Calculated properties

Q: What does revTPSS give for NiCu$_3$Te$_3$Se (R3m)?
A: The D(E) averaged from about 0.4 eV below to about 0.4 eV above E$_F$ is 0.723 states/eV per atom.

Task: estimate the optB86b-vdW result for Ag5Al (P4/mmm).
Answer: D(E) averaged from about 0.4 eV below to about 0.4 eV above E$_F$ 0.282 states/eV per atom

Q: What does MS0 give for a silver dopant on a bismuth site in Bi$_2$Si$_3$O$_9$ (P6$_3$/m) (1 of 4 replaced)?
A: The total magnetization of the cell is 2 Bohr magnetons and the maximum site-projected spin moment is 0.688 Bohr magnetons.

Q: What does HSE06 give for the (110) face of PdPtCa$_2$ (Fm$\bar{3}$m) (4.9-Å-thick slab) (remark: doubtful: it includes the strain energy of another functional's geometry)?
A: The E$_{surf}$ is 0.72 J/m^2.